Computed values

Task: estimate the r2SCAN result for an O vacancy with added H and F near the interface of monoclinic HfO2(001) on amorphous SiO2 (0.2 Å into the monoclinic HfO2 from interface 1) (remark: one site in one model; the defect moves or rebonds away from this site; includes a wider rearrangement of the stack; not checked against measurements).
Answer: binding energy (positive if bound) relative to a free H atom and a free F atom (charge +2 before and after) 7.00 eV, binding energy (positive if bound) relative to a free H atom and a free F atom (Fermi level at the VBM of monoclinic HfO2) 7.00 eV and binding energy (positive if bound) relative to a free H atom and a free F atom (Fermi level at mid-gap of monoclinic HfO2) 7.00 eV